{"formula": "amorphous In-Ga oxide (In:Ga = 1:5)", "case": "O atom (bonded to 3 Ga; 2.83 Å from the defect) at an O vacancy with one H 2.8 Å away (charge -1; as H on metal; the missing O was bonded to 3 Ga; the metals nearest to the vacant site are Ga at 1.5 Å, Ga at 1.7 Å, Ga at 2.2 Å, Ga at 3.2 Å and Ga at 3.3 Å)", "xc": "DFT-r2SCAN", "remark": "not checked against measurements; a learned potential made the glass; metals trap two of the electrons, and in HSE06 such forms are almost never as stable as charge +1; without the cell's charged background, about 0.2 eV higher per unit of positive charge; with the core hole its sign may differ", "initial-state chemical shift of the O 1s binding energy from its mean in the defect-free film [eV]": -0.12, "O 1s binding energy shift in the initial-state approximation, relative to the same atom without the defect [eV]": 0.10}
{"formula": "asymmetric-dimer Si0.5Ge0.5(100)-p(2×2) dosed from the pristine state to 13.1 adsorbed O per nm²", "case": "1.23 nm² surface cell", "xc": "r2SCAN+rVV10", "remark": "a rebuilt layer, which a real surface needn't reach; one random arrangement of the alloy", "initial mean Bader charge of surface Si later bonded to 2 added O [e]": 0.14, "mean net atomic charge (Bader) after modification, surface Si with 2 added O neighbours [e]": 1.90, "pre-modification average Si–Ge back-bond distance (bonds that remain unbroken) at surface Si sites that bind 2 added O [angstrom]": 2.429, "mean d(Si–Ge) of intact back bonds, post-modification, surface Si with 2 added O [angstrom]": 2.413}
{"formula": "In-Ga-Zn oxide (amorphous, 1:2:1 metal atomic ratio)", "case": "hydroxyl's O at interstitial H (charge +1)", "xc": "r2SCAN with a full core hole", "remark": "such values missed their lab check; a learned potential made the glass; some sites include a lasting rearrangement of the glass", "1σ width of the distribution of O K-edge absorption centroid shifts over 32 sites [eV]": 0.23, "ΔE_centroid(O K-edge), defect minus pristine at the same atom, mean of 8 sites bonded to 2 Ga [eV]": 0.92, "O K-edge XAS center-of-mass shift vs. the same atom with no defect (avg. of the 5 sites with 1 O–Ga and 1 O–Zn bonds) [eV]": 0.87, "O K-edge XAS center-of-mass shift vs. the same atom with no defect (avg. of the 3 sites with 2 O–In and 1 O–Zn bonds) [eV]": 0.80, "O K-edge XAS center-of-mass shift vs. the same atom with no defect (avg. of the 5 sites with 1 O–In and 1 O–Ga bonds) [eV]": 1.22, "shift of the O K-edge absorption centroid relative to the same atom without the defect, mean over the 3 sites bonded to 1 In, 1 Ga and 1 Zn [eV]": 0.83}
{"formula": "reaction Rh(CH2CHCH2)* → Rh* + CH2CHCH2* on Al/Rh-terminated RhAl(110) precovered with 3.0 Cl per nm²", "case": "surface cell area 1.01 nm²", "xc": "RPBE//rev-vdW-DF2", "remark": "this method puts whole depositions too far uphill; the layer rearranges into a higher form than its reference, and a lower one may exist", "ΔE_r (each adsorbed species calculated separately) [eV]": 0.31}